Task: estimate the r²SCAN+rVV10 result for GaAlO₃ (Pnma, orthorhombic).
Answer: hole effective mass (harmonic mean over directions) 1.781 m_0